DFT results

| Compound | Symmetry | System | Functional | Result |
|---|---|---|---|---|
| Hf3Zr2N5 | R-3m | neutral Zr vacancy, 30-atom cell, from the pure elements | DFT-PBE | formation enthalpy 2.31 eV |
| AlBi₂Ga | No. 156 | (112̄0) facet, d_slab = 6.7 Å | optB88-vdW | calculated direct gap E_g,dir 0.792 eV |
| Ag₃Sb | No. 59 | substitutional Pb on the Ag site (site 1 of 2), 16.7% Pb doping | revPBE | density of states within about 0.4 eV of the Fermi energy 0.300 states/eV per atom |
| CdMgOS₂Zn | No. 36 | - | SevenNet-l3i5 (machine-learned potential) | formation energy from the elements -1.16 eV/atom |